formula	symmetry	system	theory	remark	result	observed
MgHg2Te3	I-4m2	(100) surface, 6.9 Å film	HSE06@PBE	-	calculated E_gap 1.7 eV	-
cubic gold	Fm-3m, no. 225	neutral lattice vacancy, 27-atom cell	DFT-PBE	doubtful	average DOS within approximately ±0.4 eV of the Fermi level 0.347 states/eV per atom	-
monoclinic Pt2Pd3	C2/m, no. 12	-	EAM (force field)	without LO-TO splitting	highest Γ-point phonon frequency 211 cm-1	-
orthorhombic ScBiO2S	Cmcm, no. 63	-	DFT-PBEsol	-	ΔEf -2.0 eV/atom	-
2H-elemental silver(10-10) surface	-	7.4 Å film	DFT-PBEsol	-	average DOS within approximately ±0.2 eV of the Fermi level 0.295 states/eV per atom	-
CoRu	-	film with its surfaces parallel to the (001) planes, about 12 Å thick, with Al for the outermost Ru	DFT-PBEsol	-	average distance from each atom to its closest neighbor 2.401 angstrom; z_max − z_min of the atomic positions 9.859 angstrom; dNN between a substituted site and the rest of the film 2.489 angstrom	-
orthorhombic ordered Ge0.5Si0.5O2	Cmmm, no. 65	neutral Ge vacancy, 24-atom cell, from the pure elements	SevenNet-0 (machine-learned potential)	-	energy of formation 10.9 eV	-
SOD-magnesia	-	neutral interstitial H, 24-atom cell	mBJ	doubtful	total magnetic moment per cell 1 μ_B	-
AgAl	P-6m2	(11-20) surface, 4.5 Å film	DFT (LDA)	doubtful	average DOS within approximately ±0.2 eV of the Fermi level 0.508 states/eV per atom	-
rock-salt titanium mononitride(001) surface	-	17.0 Å film	PBE+rVV10L	-	WF 3.1 eV	TiN (Fm-3m): work function = 3.74 eV
cubic NiPdAl4O8	F-43m, no. 216	-	PET-OMat-S (machine-learned potential)	-	B0 180 GPa	-
Cd2Al4Se7S	R3m	-	PBE+D3(BJ)	doubtful: it includes the strain energy of another functional's geometry	formation energy referenced to the I41/amd phases of CdAl2S4 and CdAl2Se4 6.382 meV per atom	-
MgCdF4	Cmmm	(100) surface, 7.0 Å film	DFT-PBEsol	-	average distance from each atom to its closest neighbor 2.021 angstrom; z_max − z_min of the slab's atomic positions 6.855 angstrom; shortest interatomic distance d_min 1.907 angstrom	-
monoclinic ordered Ta0.5Nb0.5P	Cm, no. 8	-	DFT (LDA)	-	ΔEf -1.1 eV/atom	-
A-type yttrium(III) oxide	P-3m1, no. 164	N-on-O substitution (6-fold site), 16.7% N	vdW-DF-C09	-	total magnetic moment per cell 1 μ_B; highest spin moment of any atom 0.781 μ_B	-
tetragonal ordered Ga0.5Al0.5P	P-4m2, no. 115	neutral Ga antisite on the P site, 32-atom cell	PBEsol+D3(BJ)	doubtful: the moment doesn't fit the electron count, so bands are partly filled on this k-mesh	total magnetic moment per cell 0.889 μ_B; highest spin moment of any atom 0.119 μ_B	-
orthorhombic LiCuBr2(100) surface	Pmn2_1, no. 31	6.0 Å film	DFT (LDA)	doubtful: it includes the strain energy of another functional's geometry	surface energy per unit area 0.2 J m-2	-
cubic Li2LaAl	Fm-3m, no. 225	neutral La vacancy, 32-atom cell, from the pure elements	DFT-PBE	-	energy of formation 1.1 eV	-
reidite (zirconium orthosilicate)	I4_1/a, no. 88	vanadium-on-Zr substitution, 1 in 4	DFT-PBEsol	-	lattice parameter a 4.699 angstrom; lattice constant c 10.28 angstrom; average distance from the impurity site to the 8 nearest atoms 2.108 angstrom; ΔV_atom/V_atom -3.279 %	-
w-boron nitride(11-20) surface	-	6.4 Å film	DFT-PBE	-	CBM depth below vacuum 2.9 eV	BN (cubic, F-43m): electron affinity = -0.3 eV
cubic TaNiSi	F-43m, no. 216	neutral Ta vacancy, 24-atom cell	DFT-PBEsol	-	average DOS within approximately ±0.4 eV of the Fermi level 0.398 states/eV per atom	-
hexagonal hafnium mononitride(11-20) surface	P6_3/mmc, no. 194	9.4 Å film	DFT-PBEsol	-	surface energy per unit area 2.9 J m-2	-
beta-trisilicon tetranitride	-	neutral N vacancy (site 1 of 2), 28-atom cell, N-rich	DFT-PBEsol	doubtful	energy of formation 5.8 eV	-
zirconium(IV) selenide	-	P-on-Se substitution in a sheet, 4.17% P	DFT-PBEsol	-	WF 6.0 eV	-